First-principles data

Task: estimate the r2SCAN result for TaSrNa5P4 [Cc, No. 9].
Answer: distance between the nearest tantalum and phosphorus atoms 2.38 angstrom, distance between the nearest sodium and phosphorus atoms 2.85 angstrom and distance between the nearest strontium and phosphorus atoms 3.01 angstrom

Task: estimate the r²SCAN+rVV10 result for PaTl2RbTe4 [P2/m, No. 10].
Answer: mean atomic volume 37.9 A^3/atom

Task: estimate the r2SCAN result for Zn20Fe2Tb [Fd-3m, No. 227].
Answer: E_f -0.11 eV per atom

Q: What does r2SCAN give for ErFe2B2 [I4/mmm]?
A: The reflectivity at 450 nm is 49 %, the reflectivity at 550 nm is 53 %, the reflectivity at 633 nm is 52 % and the reflectivity at 650 nm is 52 %.